First-principles data

La2Ir3RhGe4 (P-4m2), neutral Ge vacancy (site 1 of 3), 30-atom cell, from the pure elements by DFT (r2SCAN) -> defect formation energy 2.14 eV
Ti2Sn2SSe7 (P3m1), neutral missing tin atom (V(Sn)) (site 1 of 2), supercell size: 36 atoms, reference: pure elements by DFT (LDA) (remark: doubtful: it includes the strain energy of another functional's geometry) -> defect formation energy 4.26 eV
Na2B2Se7 (P-1), neutral missing boron atom (V(B)), supercell size: 44 atoms, reference: pure elements by hybrid DFT (HSE06) -> defect formation energy 2.36 eV
Rb2CdZn2O4 (C2/m), neutral hydrogen interstitial (H(i)), supercell size: 36 atoms, reference: pure elements by DFT (r2SCAN) -> defect formation energy 0.92 eV
HfZrCN (P4mm), neutral missing nitrogen atom (V(N)) (next to 2 Hf and 4 Zr), supercell size: 48 atoms, reference: pure elements by DFT-PBEsol -> defect formation energy 3.55 eV
In3GaAl3P7 (Imm2), neutral missing indium atom (V(In)) (site 3 of 3), supercell size: 28 atoms, reference: pure elements by vdW-DF3-opt2 (remark: doubtful: it includes the strain energy of another functional's geometry) -> defect formation energy 3.98 eV
WTiMo2S8 (P3m1), neutral missing sulfur atom (V(S)) (site 2 of 8), supercell size: 36 atoms, reference: pure elements by MACE-MPA-0 (machine-learned potential) (remark: doubtful: it includes the strain energy of another functional's geometry) -> defect formation energy 2.39 eV
HfTa3C2 (P63/mmc), neutral oxygen interstitial (O(i)), supercell size: 48 atoms, reference: pure elements by hybrid DFT (HSE06) (remark: doubtful: it includes the strain energy of another functional's geometry) -> defect formation energy -4.50 eV
Ti2Rh9Zn (P4/mmm), neutral missing titanium atom (V(Ti)), supercell size: 48 atoms, reference: pure elements by DFT (r2SCAN) -> defect formation energy 4.79 eV
CsAgF3 (Cmmm), neutral missing fluorine atom (V(F)) (site 1 of 2), supercell size: 30 atoms, reference: pure elements by BLYP -> defect formation energy 1.90 eV
Pd5Au2Sb (C2/m), neutral gold on the palladium site (Au(Pd)) (next to 4 Au, 6 Pd and 2 Sb), supercell size: 32 atoms, reference: pure elements by DFT-PBEsol -> defect formation energy 0.50 eV
Hf5C3Si2 (C2/m), neutral missing carbon atom (V(C)) (site 2 of 2), supercell size: 30 atoms, reference: pure elements by DFT (r2SCAN) -> defect formation energy 3.50 eV
LaAl3Ge2 (P63/mmc), neutral missing germanium atom (V(Ge)), supercell size: 48 atoms, reference: pure elements by N12 (remark: doubtful: it includes the strain energy of another functional's geometry) -> defect formation energy 1.62 eV
LuSi2TaO8 (I-4m2), neutral missing silicon atom (V(Si)) (site 2 of 2), supercell size: 36 atoms, reference: pure elements by DFT (LDA) (remark: doubtful: it includes the strain energy of another functional's geometry) -> defect formation energy 11.94 eV
Zr2Co3Si5 (C2/c), neutral silicon on the cobalt site (Si(Co)) (5-fold site), supercell size: 40 atoms, reference: pure elements by hybrid DFT (HSE06) (remark: doubtful: it includes the strain energy of another functional's geometry) -> defect formation energy 2.74 eV
LaFeCoB2 (I-4m2), neutral missing iron atom (V(Fe)), supercell size: 25 atoms, reference: pure elements by DFT (r2SCAN) -> defect formation energy 2.55 eV
La5Pd2Au (I4/mcm), neutral Au-on-La antisite (14-fold site), 32-atom cell, from the pure elements by r2SCAN+SOC (remark: doubtful: it includes the strain energy of another functional's geometry) -> defect formation energy -1.03 eV
CaFeNiSi2 (I-4m2), neutral Si-on-Fe antisite, 45-atom cell, from the pure elements by MACE-MPA-0 (machine-learned potential) -> defect formation energy 0.54 eV
In8As7Sb (I-42m), neutral As vacancy (site 2 of 3), 32-atom cell, from the pure elements by rev-vdW-DF2 (remark: doubtful: it includes the strain energy of another functional's geometry) -> defect formation energy 2.02 eV
TaWIr6 (P4/mmm), neutral tantalum on the iridium site (Ta(Ir)) (site 1 of 2), supercell size: 32 atoms, reference: pure elements by hybrid DFT (HSE06) (remark: doubtful: it includes the strain energy of another functional's geometry) -> defect formation energy 0.26 eV
MgZn3Si2O8 (C2), neutral missing oxygen atom (V(O)) (site 1 of 4), supercell size: 28 atoms, reference: pure elements by hybrid DFT (HSE06) (remark: doubtful: it includes the strain energy of another functional's geometry) -> defect formation energy 5.68 eV
UH2O4 (Cmce), neutral O interstitial, 56-atom cell, from the pure elements by hybrid DFT (HSE06) (remark: doubtful: it includes the strain energy of another functional's geometry) -> defect formation energy 1.55 eV
Ag3SbSe3 (R-3), neutral helium interstitial (He(i)), supercell size: 28 atoms, reference: pure elements by PET-OMat-S (machine-learned potential) -> defect formation energy 0.13 eV
Ta2Pt9In (P4/mmm), neutral tantalum on the platinum site (Ta(Pt)) (site 4 of 4), supercell size: 24 atoms, reference: pure elements by PET-OMat-S (machine-learned potential) -> defect formation energy 0.64 eV
La4AgAl (P4/mmm), neutral silver on the lanthanum site (Ag(La)) (next to 4 Ag, 1 Al and 9 La), supercell size: 24 atoms, reference: pure elements by hybrid DFT (HSE06) (remark: doubtful: it includes the strain energy of another functional's geometry) -> defect formation energy -0.39 eV
Ag3AsO4 (P-1), neutral missing silver atom (V(Ag)) (site 1 of 4), supercell size: 32 atoms, reference: pure elements by DFT (LDA) (remark: doubtful: it includes the strain energy of another functional's geometry) -> defect formation energy 0.57 eV
V8GaC4 (P-1), neutral missing vanadium atom (Va(V)) (site 1 of 4), supercell size: 26 atoms, reference: pure elements by PET-MAD-S 1.6 (machine-learned potential) -> defect formation energy 3.59 eV
AuSe6Br2 (P-1), neutral Au interstitial, 27-atom cell, from the pure elements by DFT (r2SCAN) (remark: doubtful: it includes the strain energy of another functional's geometry) -> defect formation energy 0.78 eV
Sc2HfSiO7 (Cm), neutral missing oxygen atom (V(O)) (site 5 of 5), supercell size: 44 atoms, reference: pure elements by hybrid DFT (HSE06) -> defect formation energy 6.55 eV
eldfellite (NaFeS2O8), neutral iron on the sulfur site (Fe(S)), supercell size: 36 atoms, reference: pure elements by GAM (remark: not the ground state; doubtful: it includes the strain energy of another functional's geometry) -> defect formation energy 4.50 eV
H6CdI2C2N2O2 (P-1), neutral I vacancy, 30-atom cell, from the pure elements by rev-vdW-DF2 -> defect formation energy 2.81 eV
Zr2PdGe2 (C2/m), neutral missing zirconium atom (V(Zr)) (15-fold site), supercell size: 30 atoms, reference: pure elements by PET-MAD-S 1.6 (machine-learned potential) -> defect formation energy 3.46 eV